Simulation summary

TaSi2 [Fddd] was studied in SOGGA, where its average DOS within approximately ±0.4 eV of the Fermi level equals 0.315 states/eV per atom. Within MS1, orthorhombic Y3PSbAs [Pmmn] (superlattice with 2/2 periodicity) (remark: doubtful: the k-mesh, or the interpolation on it, may be too coarse) is found to have an average DOS within approximately ±0.4 eV of the Fermi level of 0.106 states/eV per atom. tetragonal PtGaSi [P4/nmm] was studied in LDA+SOC, where its average DOS within approximately ±0.4 eV of the Fermi level equals 0.321 states/eV per atom. Within HSE06, tetragonal NbAu4Ag [P4/mmm] is found to have an average DOS within approximately ±0.4 eV of the Fermi level of 0.364 states/eV per atom. Within LDA, monoclinic ZnCdSb2P2 [Pm] (superlattice with 1/1 periodicity) is found to have an average DOS within approximately ±0.4 eV of the Fermi level of 0.330 states/eV per atom. Within PBEsol, monoclinic SrNiPtGe [P2/c] (superlattice with 2/2 periodicity) is found to have an average DOS within approximately ±0.4 eV of the Fermi level of 0.515 states/eV per atom. Within HSE06, BaSrNi2Zn2Si2Ge2 [C222] (1 + 1 superlattice) is found to have an average DOS within approximately ±0.4 eV of the Fermi level of 0.236 states/eV per atom. Within PBEsol, hexagonal ZrTiTe2 [P-6m2] (superlattice with 2/2 periodicity) is found to have an average DOS within approximately ±0.4 eV of the Fermi level of 0.388 states/eV per atom. orthorhombic Nb2SeS [Pmm2] (superlattice with 3/3 periodicity) was studied in r2SCAN, where its average DOS within approximately ±0.4 eV of the Fermi level equals 0.614 states/eV per atom. Within r2SCAN+D3(BJ), trigonal Pt2TeSeS2 [P3m1] (superlattice with 1/1 periodicity) is found to have an average DOS within approximately ±0.4 eV of the Fermi level of 0.225 states/eV per atom. MgYAu2Zn2 [P-3m1] was studied in PBEsol, where its average DOS within approximately ±0.4 eV of the Fermi level equals 0.463 states/eV per atom. Within LDA, Cs2Cd2PBi [P4mm] is found to have an average DOS within approximately ±0.4 eV of the Fermi level of 0.117 states/eV per atom. La2Ir2AlGa2 [Cm] was studied in HSE12s, where its average DOS within approximately ±0.4 eV of the Fermi level equals 0.496 states/eV per atom. Within rSCAN, ScTiGe [P4/nmm] is found to have an average DOS within approximately ±0.4 eV of the Fermi level of 0.794 states/eV per atom. Within LDA, orthorhombic Zr4RhCu [Cmmm] is found to have an average DOS within approximately ±0.4 eV of the Fermi level of 0.692 states/eV per atom. Within LAK, LaAg2AlIn [I4mm] (1 + 1 superlattice) is found to have an average DOS within approximately ±0.4 eV of the Fermi level of 0.549 states/eV per atom. Within r2SCAN, YPdAsP [P4/nmm] is found to have an average DOS within approximately ±0.4 eV of the Fermi level of 0.643 states/eV per atom and a maximum zone-centre vibrational frequency of the computational cell of 257.4 cm^-1. orthorhombic Zr2Ti2IrCu [Pmm2] (superlattice with 2/2 periodicity) was studied in r2SCAN, where its average DOS within approximately ±0.4 eV of the Fermi level equals 0.751 states/eV per atom. orthorhombic La2Y2GePTe2 [Cmmm] (superlattice with 1/1 periodicity) was studied in r2SCAN, where its average DOS within approximately ±0.4 eV of the Fermi level equals 0.279 states/eV per atom. trigonal Hf3Zr3Ge2N [P31m] (superlattice with 1/1 periodicity) was studied in r2SCAN, where its average DOS within approximately ±0.4 eV of the Fermi level equals 0.707 states/eV per atom. YbPdSb [F-43m] was studied in WC, where its average DOS within approximately ±0.4 eV of the Fermi level equals 5.361 states/eV per atom. Within r2SCAN, 3R-TaS2 [R3m] is found to have an average DOS within approximately ±0.4 eV of the Fermi level of 0.614 states/eV per atom. hexagonal CoPtNi [P-6m2] was studied in v2-sregTM, where its average DOS within approximately ±0.4 eV of the Fermi level equals 1.110 states/eV per atom, its spin polarization near EF equals -72.54 % and its highest spin magnetic moment among all atomic sites equals 1.999 μB. orthorhombic CsKAgF5 [Pmm2] (superlattice with 2/2 periodicity) was studied in r2SCAN, where its average DOS within approximately ±0.4 eV of the Fermi level equals 0.441 states/eV per atom. Within PBEsol, Nb2Co4AlGa [P4/mmm] (1 + 1 superlattice) is found to have an average DOS within approximately ±0.4 eV of the Fermi level of 0.521 states/eV per atom, a spin polarization near EF of 11.97 %, a highest spin magnetic moment among all atomic sites of 0.994 μB, an E_MAE (easy axis > 0) of 0.000 meV/atom, a K_MCA (> 0 for an easy axis) of 0.005 MJ/m³ and a local orbital moment on the most magnetic species of 0.034 μB. Within PBEsol, gamma′-Pt3Al is found to have an average DOS within approximately ±0.4 eV of the Fermi level of 0.575 states/eV per atom. Within SCAN, tetragonal IrAl5 [P4/mmm] is found to have an average DOS within approximately ±0.4 eV of the Fermi level of 0.321 states/eV per atom. Within r2SCAN, monoclinic Cr2TiTe2Se2 [Cm] (superlattice with 1/1 periodicity) is found to have an average DOS within approximately ±0.4 eV of the Fermi level of 0.300 states/eV per atom, a spin polarization near EF of 91.46 % and a highest spin magnetic moment among all atomic sites of 3.582 μB. BaAg2Sb2 [I4/mmm] was studied in HSE06, where its average DOS within approximately ±0.4 eV of the Fermi level equals 0.273 states/eV per atom. Within vdW-DF-cx, VCoIrSi3 [R3m] (1 + 1 superlattice) is found to have an average DOS within approximately ±0.4 eV of the Fermi level of 0.591 states/eV per atom. monoclinic Nb5Ru [C2/m] was studied in SCAN+rVV10, where its average DOS within approximately ±0.4 eV of the Fermi level equals 0.711 states/eV per atom. monoclinic Y4N [C2/c] was studied in PBEsol, where its average DOS within approximately ±0.4 eV of the Fermi level equals 1.250 states/eV per atom.